DFT results

With DFT-PBE, we obtain for LaYTi2O6 [Fm-3m] a density of states within about 0.2 eV of the Fermi level of 0.405 states/eV per atom.
With DFT-PBE, we obtain for monoclinic ordered VTa0.5Nb0.5O4 [Pm] (ferromagnetic order) a net magnetic moment of 0.3 μB/atom.
Calculations on orthorhombic BiVSe4 [Cmcm] with DFT-r2SCAN yield a formation energy of -0.4 eV/atom.
With DFT-PBEsol, we obtain for B2 ScAl [Pm-3m] (+1.5% (111) biaxial strain) (remark: without LO-TO splitting) a highest zone-center phonon frequency of 290 cm-1.
Calculations on orthorhombic RuCoPdNi [Pmmm] with DFT-PBE yield a mean Fermi velocity of 2.623 10⁵ m/s, a spin polarisation near the Fermi level of -18.25 % and a largest spin moment on one atom of 1.807 μB.
With DFT-r2SCAN, we obtain for kyanite (Al2SiO5) a computed band gap of 6.6 eV. In experiments on it, the band gap is 9.4 eV (kyanite, 300 K, normal-incidence specular reflectance).
With MACE-MPA-0 (machine-learned potential), we obtain for orthorhombic FeVAs2 [Pmn21] (remark: without LO-TO splitting) a highest zone-center phonon frequency of 241 cm-1.
With PET-OMAD-S (machine-learned potential), we obtain for an atomically thin sheet of SnO (remark: without LO-TO splitting) a highest zone-center phonon frequency of 468 cm-1.
Calculations on hexagonal Sn6SiO8 [P63mc] (-0.8% (0001) biaxial strain) with DFT-PBEsol yield a strain normal to the (0001) plane of 0.441 %.
Calculations on monoclinic V2NbTa2C5 [Cm] with PET-MAD-S 1.6 (machine-learned potential) (remark: without LO-TO splitting) yield a highest zone-center phonon frequency of 709 cm-1.
With DFT-PBEsol, we obtain for hexagonal ordered Pd2Si0.5Ge0.5 [P-6m2] a density of states within about 0.2 eV of the Fermi level of 0.491 states/eV per atom.
Calculations on rhombohedral NaZn4Bi2 [R-3m] with MACE-MPA-0 (machine-learned potential) yield a volume of 25 Å³/atom.
Calculations on SnSi3Ge4 [Amm2] (+2.4% biaxial strain in the (010) plane, other dimensions held) with DFT-PBE yield a mean distance to the nearest neighbour of 2.488 Å, a shortest distance from Sn to its first shell of neighbours of 2.628 Å and a longest distance from Sn to its first shell of neighbours of 2.643 Å.
Calculations on trigonal ordered In0.5Al0.5P [P3m1] with DFT-PBEsol yield a transverse speed of sound in a polycrystal of 3.158 km/s and an elastic Debye temperature of 369.8 K.
With DFT-PBEsol, we obtain for a sheet of In5GaSe6 (+1.5% biaxial strain in its plane) an energy relative to the unstrained cell of 3.244 meV/atom and a mean in-plane stress, positive in tension of 1.031 N/m.
Calculations on polar orthorhombic ZrO2 (+2% equibiaxial strain in (100), other strain components zero) with DFT-PBEsol yield a static dielectric constant of 30. As measured, ZrO2 (phase not stated) has a static permittivity of 25 (gate dielectric).